Computed values

Y2Ir5P2 (P4/mmm) was studied in DFT-r2SCAN, where its L* value equals 79, its redness (a*) equals 1, its colour coordinate b* equals 1 and its CIELAB chroma C* equals 1.
Within DFT-r2SCAN, Y<sub>3</sub>Mg<sub>3</sub>Rh<sub>2</sub>Ir (P-62m, No. 189) is found to have a L* value of 80, a redness (a*) of 0.00, a colour coordinate b* of 2 and a CIELAB chroma C* of 2.
Within DFT-r2SCAN, D03 Cu<sub>3</sub>Sn is found to have a L* value of 82, a redness (a*) of -3, a colour coordinate b* of -1 and a CIELAB chroma C* of 3.
BaSrAgZn (Amm2, No. 38) was studied in DFT-r2SCAN, where its L* value equals 81, its redness (a*) equals 5, its colour coordinate b* equals 6 and its CIELAB chroma C* equals 8.
NiPdTe2 (P-1) was studied in DFT-r2SCAN, where its L* value equals 78, its redness (a*) equals 1, its colour coordinate b* equals 13 and its CIELAB chroma C* equals 13.
Within DFT-r2SCAN, Au<sub>8</sub>GaSb<sub>2</sub> (C2/m, No. 12) is found to have a L* value of 86, a redness (a*) of 0.00, a colour coordinate b* of 4 and a CIELAB chroma C* of 4.
Within DFT-r2SCAN, WPd<sub>12</sub>Zn<sub>3</sub> (P4/mmm, No. 123) is found to have a L* value of 82, a redness (a*) of 5, a colour coordinate b* of 2 and a CIELAB chroma C* of 5.
Within DFT-r2SCAN, YPdAs2 (P4/nmm) is found to have a L* value of 74, a redness (a*) of 9, a colour coordinate b* of 3 and a CIELAB chroma C* of 10.
ordered BaPd<sub>3</sub>In<sub>0.5</sub>Al<sub>0.5</sub> (C2/m, No. 12) was studied in DFT-r2SCAN, where its L* value equals 78, its redness (a*) equals -2, its colour coordinate b* equals -1 and its CIELAB chroma C* equals 2.
ScNi<sub>2</sub>Si (P6<sub>3</sub>/mmc, No. 194) was studied in DFT-r2SCAN, where its L* value equals 70, its redness (a*) equals 1, its colour coordinate b* equals -3 and its CIELAB chroma C* equals 3.
Within DFT-r2SCAN, Sr<sub>2</sub>Zn<sub>2</sub>Si (C2/m, No. 12) is found to have a L* value of 74, a redness (a*) of 0.00, a colour coordinate b* of 7 and a CIELAB chroma C* of 7.
Y<sub>2</sub>Pd<sub>4</sub>ZnSi<sub>3</sub> (P-4m2, No. 115) was studied in DFT-r2SCAN, where its L* value equals 76, its redness (a*) equals -1, its colour coordinate b* equals 10 and its CIELAB chroma C* equals 10.